Formula; Case; Functional; Remark; Reaction energy ΔE of PH₃(g) → P(ads) + 3/2 H₂(g) (ΔE < 0 exothermic) [eV]
phosphorus atom adsorbed on the (111) surface of palladium; lowest-energy site at a coverage of 1.7 P/nm²; RPBE on rescaled rev-vdW-DF2 geometries; the same calculation in rev-vdW-DF2 missed its lab check on pure metals; -1.53